1. Zr2Ge, slab cut parallel to the (100) plane, ≈10 Å thick, Zr → Ti substitution at the outermost Zr sites: HISS density of states within about 0.2 eV of the Fermi level 0.458 states/eV per atom, spin polarisation near the Fermi level -6.69 %, largest spin moment on one atom 1.588 μB
2. CaNiGa2 in Cmcm, (110) slab, 3.7 Å thick film: DFT (PBEsol) (remark: doubtful) density of states within about 0.2 eV of the Fermi level 0.543 states/eV per atom
3. Ca5Pd4Ag in P4/mmm, (101) slab, 6.9 Å thick film: DFT (PBEsol) (remark: doubtful) density of states within about 0.2 eV of the Fermi level 0.458 states/eV per atom
4. WCoNi2 in I4/mmm, (100) slab, 5.2 Å thick film: HSE06 hybrid DFT (remark: doubtful: the cells may be in different spin or electronic states, so their differences needn't come from the stated change) density of states within about 0.2 eV of the Fermi level 0.332 states/eV per atom
5. Pd4As in P-421c, (001) surface, 8.5 Å film: HSEsol density of states within about 0.2 eV of the Fermi level 0.398 states/eV per atom
6. Ni3Fe in P4/mmm, (110) slab, 7.0 Å thick film: r2SCAN meta-GGA density of states within about 0.2 eV of the Fermi level 0.991 states/eV per atom, spin polarisation near the Fermi level -73.21 %, largest spin moment on one atom 3.295 μB
7. RhCu4Al5, slab cut parallel to the (110) plane, ~9 Å thick ({310} of the parent cubic lattice), outermost Cu replaced by Ag: WC density of states within about 0.2 eV of the Fermi level 0.341 states/eV per atom
8. Pd8AuIn2 in Immm, (001) surface, 6.0 Å film: HISS density of states within about 0.2 eV of the Fermi level 0.295 states/eV per atom
9. La2Ni4P3 in I-4m2, (100) slab, 7.9 Å thick film: r2SCAN meta-GGA density of states within about 0.2 eV of the Fermi level 0.634 states/eV per atom
10. RaCrS2 in P4/nmm, (001) slab, 9.1 Å thick film: optPBE-vdW density of states within about 0.2 eV of the Fermi level 0.159 states/eV per atom, spin polarisation near the Fermi level 85.48 %, largest spin moment on one atom 3.452 μB
11. NbPt4Pd2 in C2/m, (100) slab, 8.7 Å thick film: HSE12 density of states within about 0.2 eV of the Fermi level 0.444 states/eV per atom
12. CrMnSe4 in P2/m: DFT-LDA density of states within about 0.2 eV of the Fermi level 0.402 states/eV per atom, spin polarisation near the Fermi level 60.08 %, largest spin moment on one atom 3.071 μB
13. V4C2PS in P-6m2, (11-20) surface, 4.6 Å film: DFT-LDA density of states within about 0.2 eV of the Fermi level 0.708 states/eV per atom
14. TaIr2Cu in I4/mmm, (100) slab, 4.0 Å thick film: rev-vdW-DF2 density of states within about 0.2 eV of the Fermi level 0.865 states/eV per atom
15. Mo3RuCo2Si3 in P3m1, (11-20) surface, 7.9 Å film: DFT (PBEsol) density of states within about 0.2 eV of the Fermi level 0.625 states/eV per atom
16. VPd2Cu in P4/mmm, (110) slab, 3.8 Å thick film: DFT (PBEsol) density of states within about 0.2 eV of the Fermi level 0.966 states/eV per atom, spin polarisation near the Fermi level -14.88 %, largest spin moment on one atom 1.077 μB